DFT results

We ran EV93 on the (110) surface of Fr2NiCl6 [Fm-3m] (7.3 Å film) and found that its computed bandgap energy is 1.10 eV.
When Ti6C2N (100) [P42/mnm, No. 136] (5.0-Å-thick slab) is calculated with HISS, the computed bandgap energy is 0.00 eV.
When Co2Ge3O8 (100) [C2/m, No. 12] (9.5-Å-thick slab) is calculated with HSE, the computed bandgap energy is 3.68 eV.
When KAsF4 [C2, No. 5] is calculated with vdW-DF-C09, the computed bandgap energy is 4.37 eV.
When indium bismuth phosphide (In4BiP3) [Imma, No. 74] is calculated with HSE, the computed bandgap energy is 0.43 eV.
When Nb4AlC2As (11-20) [P-6m2, No. 187] (6.4-Å-thick slab) is calculated with HSE12s, the computed bandgap energy is 0.00 eV.
When a (111)-oriented surface of Ca8Rh intermetallic [Fm-3m, No. 225] (19.1-Å-thick slab) is calculated with HSE, the computed bandgap energy is 0.00 eV.
When Au4Cu3Ga intermetallic [Fmmm, No. 69] is calculated with GGA-PBEsol, the computed bandgap energy is 0.00 eV.
We ran GGA-PBEsol on CsRbV2N4 [F-43m] and found that its computed bandgap energy is 0.57 eV.
When the (100) surface of Ba2Sr2P2O [I4/mmm] (12.1 Å film) is calculated with SG4, the computed bandgap energy is 0.00 eV.
We ran HSE on Mg2La8In intermetallic [C2/m, No. 12] and found that its computed bandgap energy is 0.00 eV.
We ran GGA-PBEsol on Hg2SSe [R3m] and found that its computed bandgap energy is 0.00 eV.
When AgSbH6 [Fm-3m, No. 225] is calculated with DFT-LDA, the computed bandgap energy is 0.00 eV.
We ran GGA-PBEsol on NbAgIn intermetallic [Cmcm, No. 63] and found that its computed bandgap energy is 0.00 eV.
When lead tin telluride (PbSnTe2) [Amm2, No. 38] is calculated with rSCAN, the computed bandgap energy is 0.37 eV.
When Nb5Mo4 intermetallic [I4/mmm, No. 139] is calculated with HSE03, the computed bandgap energy is 0.00 eV.
When a 2D sheet of InGaSTe [P-3m1, No. 164] (layer count 2) is calculated with HSE06+D3, the computed bandgap energy is 0.80 eV.
We ran HSE on a (110)-oriented surface of TaPt8 intermetallic [I4/mmm, No. 139] (5.9-Å-thick slab) and found that its computed bandgap energy is 0.00 eV.
We ran HISS+SOC on YbPb3 intermetallic [Pm-3m, No. 221] and found that its computed bandgap energy is 0.00 eV. When YbPb3 (Pm-3m) is measured, the band gap is 0 eV (L1_2, a metal, no gap).
When Ba4SrMg3Si4 [Pm] is calculated with HSE, the computed bandgap energy is 0.35 eV.
When the (11-20) surface of HfTeH2 [R3m] (5.3 Å film) is calculated with HSE, the computed bandgap energy is 1.49 eV.
We ran GGA-PBEsol on a (11-20)-oriented surface of strontium nickel hydride (SrNiH6) [R-3m, No. 166] (4.7-Å-thick slab) and found that its computed bandgap energy is 2.44 eV.
We ran PBEsol+D3 on a (001)-oriented surface of potassium indium bromide (K4InBr5) [I4/m, No. 87] (6.5-Å-thick slab) and found that its computed bandgap energy is 3.74 eV.
We ran GGA-PBEsol on YMn2GeSi (100) [I4mm, No. 107] (5.8-Å-thick slab) and found that its computed bandgap energy is 0.00 eV.